Computed values

| Crystal | Space group | Functional | Remark | Result |
|---|---|---|---|---|
| MoS2(0001) (P63/mmc) covered by PtF4(110) (Fdd2), coincidence cell 2 | - | r2SCAN+rVV10 | - | work of separation 0.352 J/m²; shortest distance across 2.75 Å; interface dipole 2.65 eV |
| P-3m1 ZrSe2(0001) on P-3c1 Mg4Nb2O9(0001) | - | r2SCAN+rVV10 | - | work of separation 0.366 J/m²; shortest distance across 2.88 Å; interface dipole -0.0140 eV |
| Si(110) (Fd-3m) covered by Cu2CdSnS4(001) (I-42m), coincidence cell 2 | - | r2SCAN+rVV10 | - | work of separation 1.30 J/m²; shortest distance across 2.14 Å; interface dipole 0.0349 eV |
| Ga2O3(0001) (R-3c) covered by V(110) (Im-3m) | - | r2SCAN+rVV10 | this method failed a lab check: work of separation | work of separation 2.36 J/m² |
| SnO2(100) (P42/mnm)/Sr2TiO4(001) (I4/mmm) | - | r2SCAN+rVV10 with HSE06 band edges | - | valence offset (film less substrate) -2.01 eV; conduction offset (film less substrate) -2.69 eV |
| As2Te3(001) (C2/m) covered by Bi2GeTe4(0001) (R-3m), coincidence cell 2 | - | r2SCAN+rVV10 | - | work of separation 0.308 J/m²; shortest distance across 3.32 Å; interface dipole -0.0834 eV |
| Al(100) (Fm-3m) covered by Sn(100) (I41/amd), coincidence cell 4 | - | r2SCAN+rVV10 | - | work of separation 1.37 J/m²; shortest distance across 2.88 Å; contact potential -0.0976 eV |
| Rb2S3(010) (Cmc21)/WO3(001) (P4/nmm) | - | r2SCAN+rVV10 with HSE06 band edges | - | valence offset (film less substrate) 1.37 eV; conduction offset (film less substrate) 2.10 eV |
| CaHBr(001) (P4/nmm)/KNbO3(010) (Amm2), coincidence cell 3 | - | r2SCAN+rVV10 with HSE06 band edges | - | valence offset (film less substrate) 0.597 eV; conduction offset (film less substrate) 2.46 eV |
| PbS(111) (Fm-3m) covered by AlNbO4(001) (C2/m) | - | r2SCAN+rVV10 | - | work of separation 0.229 J/m²; shortest distance across 2.97 Å; interface dipole -0.231 eV |
| PbZrO3(001) (Pbam) covered by ZnTe(100) (F-43m) | - | r2SCAN+rVV10 | - | work of separation 1.01 J/m²; shortest distance across 1.92 Å; interface dipole 0.852 eV |
| K-Au-Ga compound KAuGa | Pnma | r2SCAN | - | volume 23.9 Å³/atom |